Simulation summary

dehydrated a-SiO<sub>2</sub> (strained, exposed Si sites, 1.4 free OH nm⁻²), C atom (bonded to 2 H, O and C) of intact adsorbed SiMe3(OEt), coverage 0.69 per nm² by r²SCAN+rVV10 (remark: one small patch, and a learned potential made the glass; the surface is metastable, as it has a lower form) => C-H bond distance 1.09 angstrom, C-O bond distance 1.49 angstrom, d(C–C) 1.50 angstrom, height h above the top non-H atom of the adsorbate-free slab 0.5 angstrom